Q: What does BLYP give for an orthorhombic NiPtCo4Fe4(010) slab (Amm2) (3.6 Å thick layer) (remark: doubtful: it includes the strain energy of another functional's geometry)?
A: The surface energy per unit area is 2.0 J/m^2.

Q: What does HSE06 give for a substitutional Li impurity at the Nb site (Li_Nb) in L21 AlRu2Nb (substitution level 1/8)?
A: The substitutional energy is 3.7 eV.

Q: What does mTASK give for a substitutional Pb impurity at the Al site (Pb_Al) in tetragonal AlFeSi (I4mm) (substitution level 1/9)?
A: The DOS near E_F (about ±0.4 eV) is 0.151 states/eV per atom, the spin polarization P close to the Fermi level is 83.32 %, the cell spin magnetic moment is 10 μ_B and the largest on-site spin moment is 1.713 μ_B.

Task: estimate the BEEF-vdW result for the (110) surface of ZrTi2C3 (I4/mmm) (4.4 Å film).
Answer: workfunction 3.6 eV

Task: estimate the r2SCAN result for a freestanding sheet of trigonal ReLi2Br6 (P-31m) (layer number N = 1) (remark: not the ground state; doubtful: it includes the strain energy of another functional's geometry).
Answer: E_form -1.2 eV/atom

Q: What does r2SCAN+SOC give for an orthorhombic Hg2SnCdSe4(110) slab (Pmn21) (11.4 Å thick layer) (remark: doubtful: it includes the strain energy of another functional's geometry)?
A: The surface energy per unit area is 0.1 J/m^2.

Task: estimate the TM result for a cubic InPdPtY(110) slab (F-43m) (11.8 Å thick layer).
Answer: workfunction 3.7 eV

Task: estimate the PBEsol result for orthorhombic Au5Pd2Mg (Pbam).
Answer: DOS near E_F (about ±0.4 eV) 0.284 states/eV per atom

Q: What does PBEsol give for a substitutional Ir impurity at the Co site (Ir_Co) (next to 4 Mn and 8 Ni) in tetragonal Ni4Co2FeMn (P4/mmm) (substitution level 1/8) (remark: doubtful)?
A: The cell spin magnetic moment is 42.17 μ_B.

Q: What does r2SCAN give for a freestanding sheet of monoclinic W2NbS4Te2 (Cm) (layer number N = 1)?
A: The workfunction is 5.5 eV.

Task: estimate the r2SCAN result for a rhombohedral CrCsSe2(11-20) slab (R-3m) (5.8 Å thick layer).
Answer: total magnetic moment per atom 0.8 μB/atom

Q: What does PBEsol give for a substitutional Sc impurity at the Ti site (Sc_Ti) in ordered inverse spinel TiZn2O4 (substitution level 1/4)?
A: The substitutional energy is 1.3 eV.